crystal & system & theory & remark & result \\
\hline
hexagonal GaN & Na-on-Ga substitution, minimum-energy configuration at every charge state & r2SCAN & not checked against measurements & lowest principal value of the elastic dipole (positive if it expands the crystal) (charge 0) 9.0 eV; middle principal value of the elastic dipole (positive if it expands the crystal) (charge 0) 9.0 eV; highest principal value of the elastic dipole (positive if it expands the crystal) (charge 0) 11.0 eV \\
m-HfO$_{2}$ & As-on-Hf substitution, minimum-energy configuration at every charge state & DD-r²SCAN & not checked against measurements & lowest principal value of the elastic dipole (positive if it expands the crystal) (charge -1, Fermi level at the valence band top) 3.9 eV; middle principal value of the elastic dipole (positive if it expands the crystal) (charge -1, Fermi level at the valence band top) 8.6 eV; highest principal value of the elastic dipole (positive if it expands the crystal) (charge -1, Fermi level at the valence band top) 13.1 eV \\
C16 CuAl$_{2}$ & S-on-Al substitution & r2SCAN & not checked against measurements & lowest principal value of the elastic dipole (positive if it expands the crystal) -2.0 eV; middle principal value of the elastic dipole (positive if it expands the crystal) -0.2 eV; highest principal value of the elastic dipole (positive if it expands the crystal) 5.3 eV \\
cubic CaF$_{2}$ & calcium–fluorine divacancy (V$_{Ca}$–V$_{F}$), minimum-energy configuration at every charge state & HSE06 & the supercell may bias an open shell's anisotropy; not checked against measurements & lowest principal value of the elastic dipole (positive if it expands the crystal) (charge 0) 0.0 eV; middle principal value of the elastic dipole (positive if it expands the crystal) (charge 0) 3.8 eV; highest principal value of the elastic dipole (positive if it expands the crystal) (charge 0) 5.5 eV \\